First-principles data

With r2SCAN, we obtain for CdMgO$_3$Zn (P2$_1$, #4) (+1.5% biaxial strain in the (001) plane) an electron effective mass m* of 0.25 m_0.
Calculations on LaNaO$_4$V (I4mm, #107) (spins alternating (110) planes) with PBE (remark: doubtful) yield an electronic density of states near the Fermi level (within about 0.4 eV) of 0.405 states/eV per atom.
Calculations on HfLi$_2$O$_6$W (R3, #146) with PET-OMat-S (machine-learned potential) yield an elastic modulus C$_{44}$ of 110.2 GPa, a Voigt-Reuss-Hill Poisson ratio ν$_{VRH}$ of 0.212, a polycrystalline longitudinal sound velocity of 5.946 km s⁻¹, a transverse sound velocity v$_t$ of the polycrystalline aggregate of 3.593 km s⁻¹ and a Debye characteristic temperature from elastic data of 532.0 K.
In experiments on Pt (Fm-3m), the bulk modulus is 276.4 GPa (300 K, isothermal, reduced from shock-wave data). With PBE, we obtain for fcc Pt a B$_0$ of 247 GPa.